DFT results

| Formula | System | Method | Remark | 298 K enthalpy referenced to the isolated reactants [kJ/mol] |
|---|---|---|---|---|
| reactant complex of the gas-phase ligand exchange Ru(EtCp)(dmpd) + AlH3 → RuH(EtCp) + AlH2(dmpd) | singlet; dmpd: 2,4-dimethylpentadienyl | ωB97M-V//ωB97X-D3(BJ) | not checked against measurements | -83.5 |
| reactant complex of the gas-phase reaction Si(CH3)2(N(CH3)2)2 + Si(OH)(OSiH3)3 → Si(OH)(CH3)2(N(CH3)2) + Si(OSiH3)3(N(CH3)2) | singlet; second reactant: a molecular model of a lone silanol; surface modeled: silica | r2SCAN-D4//ωB97X-D3(BJ) | not checked against measurements | -53.5 |
| intermediate in the gas-phase exchange of ligands between MoO2F2 and AlI3 to give MoO2FI and AlFI2 | in the singlet state, with the new bonds and those yet to be cleaved | r2SCAN-D4//ωB97X-D3(BJ) | not checked against measurements | -93.6 |
| reactant complex of the gas-phase oxidative addition Rh(acac)(CO) + HCl → RhH(acac)Cl(CO) | singlet; acac: acetylacetonate | PW6B95-D3(BJ)//ωB97X-D3(BJ) | not checked against measurements | -74.9 |
| pre-reaction complex of the gas-phase oxidative addition Mo(C6H6)(CO)2 + NH3 → MoH(C6H6)(NH2)(CO)2 | in the singlet electronic state | r2SCAN-D4//ωB97X-D3(BJ) | not checked against measurements | -126.6 |
| intermediate of the gas-phase oxidative addition Ru(C2H5)Cp(CO) + CH4 → RuH(C2H5)(CH3)Cp(CO) | in the singlet state, with the new bonds and those yet to be cleaved | ωB97M-V//ωB97X-D3(BJ) | not checked against measurements | 37.7 |
| post-reaction complex of the ligand exchange MoO2I2 + Si2H6 → MoH(O)2I + SiH3SiH2I in the gas phase | in the singlet electronic state | ωB97M-V//ωB97X-D3(BJ) | not checked against measurements | 34.9 |
| reactant complex (RC) for the ligand-exchange reaction MoO2Br2 + BH3 → MoH(O)2Br + BH2Br in the gas phase | in the singlet electronic state | ωB97M-V//ωB97X-D3(BJ) | not checked against measurements | -74.2 |
| reactant complex of the gas-phase reaction Hf(CH3O)3Cp + cyclo[OSiH2OSiH2OSiH2] → Hf(OSiH2OSiH2OSiH2OCH3)(CH3O)2Cp | singlet; second reactant: a molecular model of a siloxane ring of three Si; surface modeled: silica | PW6B95-D3(BJ)//ωB97X-D3(BJ) | not checked against measurements | -61.3 |
| the product complex of the gas-phase reaction HfCp2Cl2 + Si(OH)2(OSiH3)2 → Hf(OSi(OH)(OSiH3)2)CpCl2 + CpH | singlet; second reactant: a molecular model of a geminal silanol; surface modeled: silica | PBE0-D3(BJ)//ωB97X-D3(BJ) | not checked against measurements | -57.0 |
| reactant complex of the gas-phase reaction Hf(CH3O)3Cp + HOSiH2OSiH2OH → Hf(OSiH2OSiH2OH)(CH3O)2Cp + CH3OH | singlet; second reactant: a molecular model of a pair of neighbouring silanols; surface modeled: silica | ωB97M-V//ωB97X-D3(BJ) | not checked against measurements | -76.2 |
| intermediate of the gas-phase silylation Ir(Me-amd)(CO)2 + SiH4 → Ir(SiH3)(CO)2 + HMe-amd | singlet, whose only reacting bonds are the old Ir-N and the new Ir-Si; HMe-amd: N,N'-dimethylacetamidine, Me-amd: N,N'-dimethylacetamidinate | PW6B95-D3(BJ)//ωB97X-D3(BJ) | not checked against measurements | -40.5 |
| post-reaction complex of the ligand exchange MoF6 + AlCl3 → MoClF5 + AlCl2F in the gas phase | in the singlet electronic state | r2SCAN-D4//ωB97X-D3(BJ) | not checked against measurements | -71.7 |
| product complex of the gas-phase silylation MoO2(acac)2 + Si2H6 → MoO2(SiH3)(acac) + SiH3OC(CH3)(CHC(CH3)(O)) | singlet; acac: acetylacetonate | r2SCAN-D4//ωB97X-D3(BJ) | not checked against measurements | 33.4 |
| the reactant complex of the gas-phase reaction Al(CH3)3 + SiH3OH → Al(OSiH3)(CH3)2 + CH4 | singlet; second reactant: a molecular model of a lone silanol, in its smallest model; surface modeled: silica | PW6B95-D3(BJ)//ωB97X-D3(BJ) | not checked against measurements | -65.3 |
| reactant complex of the gas-phase reaction CH3C(O)OH + SiCl(OSiH3)3 → HCl + Si(OSiH3)3(OC(O)(CH3)) | singlet; second reactant: a molecular model of a chloride; surface modeled: silica | r2SCAN-D4//ωB97X-D3(BJ) | not checked against measurements | -35.9 |
| post-reaction complex of the ligand exchange Rh(CH2CHCH2)3 + SiH2I2 → Rh(CH2CHCH2)2I + SiH2ICH2CHCH2 in the gas phase | in the singlet electronic state | PW6B95-D3(BJ)//ωB97X-D3(BJ) | not checked against measurements | -60.8 |
| pre-reaction complex of the gas-phase oxidative addition RhCl(CO) + HCl → RhHCl2(CO) | triplet state | PW6B95-D3(BJ)//ωB97X-D3(BJ) | not checked against measurements | -42.4 |
| reactant complex (RC) for the ligand-exchange reaction MoO2F2 + AlH3 → MoH(O)2F + AlH2F in the gas phase | in the singlet electronic state | ωB97M-V//ωB97X-D3(BJ) | not checked against measurements | -123.6 |
| the reactant complex of the gas-phase protolysis Ir(acac)(cod) + HI → Ir(cod)I + Hacac | singlet; Hacac: acetylacetone (enol), acac: acetylacetonate, cod: 1,5-cyclooctadiene | PBE0-D3(BJ)//ωB97X-D3(BJ) | not checked against measurements | -61.2 |
| reactant complex of the gas-phase reaction Ru(tmm)(CO)2 + SiH3NHSiH3 → RuH(N(SiH3)2)(tmm)(CO)2 | singlet; second reactant: a molecular model of an imide bridge; surface modeled: silicon nitride; tmm: trimethylenemethane | PW6B95-D3(BJ)//ωB97X-D3(BJ) | not checked against measurements | -114.0 |
| reactant complex (RC) for the ligand-exchange reaction ReF6 + Al(CH3)3 → Re(CH3)F5 + Al(CH3)2F in the gas phase | multiplicity = 2 | ωB97M-V//ωB97X-D3(BJ) | not checked against measurements; strong spin-orbit coupling is left out | -21.0 |
| precursor complex in the gas-phase formation of Si(CH3)3(OSiF(OSiH3)2) and CH3OH from Si(CH3)3(OCH3) and SiF(OH)(OSiH3)2 | singlet; second reactant: a molecular model of a silanol beside a fluoride; surface modeled: silica | PW6B95-D3(BJ)//ωB97X-D3(BJ) | not checked against measurements | -38.6 |
| post-reaction complex of the ligand exchange RuF5 + SiH2Cl2 → RuHF4 + SiHCl2F in the gas phase | spin-3/2 state | r2SCAN-D4//ωB97X-D3(BJ) | not checked against measurements | -219.8 |
| the reactant complex of the gas-phase silylation Cu(Me-amd) + SiH4 → Cu(SiH3) + HMe-amd | singlet; HMe-amd: N,N'-dimethylacetamidine, Me-amd: N,N'-dimethylacetamidinate | r2SCAN-D4//ωB97X-D3(BJ) | not checked against measurements | -130.7 |
| the reactant complex of the gas-phase ligand exchange ZnCl2 + SiH3N(CH3)2 → Zn(N(CH3)2)Cl + SiH3Cl | singlet | PBE0-D3(BJ)//ωB97X-D3(BJ) | not checked against measurements | -88.5 |
| product complex of the gas-phase ligand exchange ScCl3 + Al(N(CH3)2)3 → Sc(N(CH3)2)Cl2 + Al(N(CH3)2)2Cl | in the singlet electronic state | PW6B95-D3(BJ)//ωB97X-D3(BJ) | not checked against measurements | -253.0 |
| pre-reaction adduct of CH3C(O)OH with the OSiH2OSiH2OSiH2 ring en route to CH3C(O)OSiH2OSiH2OSiH2OH in the gas phase | singlet; second reactant: a molecular model of a siloxane ring of three Si; surface modeled: silica | PBE0-D3(BJ)//ωB97X-D3(BJ) | not checked against measurements | -27.0 |
| the reactant complex of the gas-phase insertion ScCl3 + SiCl2 → Sc(SiCl3)Cl2 | singlet | PW6B95-D3(BJ)//ωB97X-D3(BJ) | not checked against measurements | -124.7 |
| reactant complex (RC) for CH3CH2OH + Si(OCH3)(OSiH3)3 → Si(OH)(OSiH3)3 + CH3CH2OCH3 in the gas phase | singlet; second reactant: a molecular model of a methoxy group; surface modeled: silica | PBE0-D3(BJ)//ωB97X-D3(BJ) | not checked against measurements | -28.3 |
| encounter complex in the gas-phase protolytic reaction of MoCl5 with CH3OH yielding Mo(CH3O)Cl4 and HCl | multiplicity = 2 | PBE0-D3(BJ)//ωB97X-D3(BJ) | not checked against measurements | -63.6 |
| pre-reaction complex of the gas-phase oxidative addition MoCl4 + Si2H6 → Mo(SiH3)2Cl4 | triplet state | PW6B95-D3(BJ)//ωB97X-D3(BJ) | not checked against measurements | -18.0 |